{"compound": "an As vacancy near the interface of HfO2 on GaAs(110)", "system": "7.1 Å into the GaAs from interface 1, the upper (110) face of GaAs against HfO2, at a site bonded to 4 Ga", "method": "HISS", "remark": "one site in one model; shallow levels aren't counted; the defect moves or rebonds away from this site", "equilibrium charge state with EF = E_VBM of GaAs [e]": 3, "stable charge q at the GaAs conduction-band edge Fermi level position [e]": -3}
{"compound": "Ga on As's site near the interface of Al2O3 on As-terminated GaAs(001)", "system": "9.4 Å into the GaAs from interface 2, the lower As-terminated (001) face of GaAs against Al2O3, at a site bonded to 4 Ga", "method": "TASK", "remark": "one site in one model; shallow levels aren't counted", "equilibrium charge state with EF = E_VBM of GaAs [e]": 0.00, "stable charge q at the GaAs conduction-band edge Fermi level position [e]": -2}